DFT results

GGA-PBE predicts that Ni2PI (Pmn21) (on the lattice of Cr2PI) has an average nearest-neighbor distance ⟨d$_{NN}$⟩ of 2.341 Å and an average distance from the Ni site to its 4 nearest neighbors of 2.365 Å. GGA-PBE predicts that tetragonal Gd1 S1 Se1 (P4/nmm) (under +1.12% shear between [100] and [001]) has an average nearest-neighbor distance ⟨d$_{NN}$⟩ of 2.827 Å, a minimum first-shell distance around S of 2.826 Å and a d$_{max}$ from S to its first coordination shell of 2.908 Å.